Simulation summary

Task: estimate the SevenNet-0 (machine-learned potential) result for the Vac_{C}× defect in Hf2ZrCN2 (I4/mmm) (30-atom supercell, elemental reference states).
Answer: formation energy 1.56 eV